DFT results

K8HfTi3O12 (Amm2) / DFT (r2SCAN) / enthalpy of formation -2.67 eV per atom
LuMnFe2Be2 (Cmmm, #65) / DFT (r2SCAN) / enthalpy of formation -0.05 eV per atom
potassium aluminium molybdate (KAlMo2O8) (R-3, #148) / DFT (r2SCAN) / enthalpy of formation -2.40 eV per atom
Rb3YF6 (R3, #146) / DFT (r2SCAN) / enthalpy of formation -3.55 eV per atom
double perovskite Ba2YBiO6 / r2SCAN+rVV10 / enthalpy of formation -2.74 eV per atom
Li3PO2S2 (P21/c, #14) / DFT (r2SCAN) / enthalpy of formation -1.82 eV per atom
Li6PbSi2 (P-3m1, #164) / DFT-PBEsol / enthalpy of formation -0.22 eV per atom
TaO2(ClO2) (Cc, #9) / r2SCAN+rVV10 / enthalpy of formation -1.65 eV per atom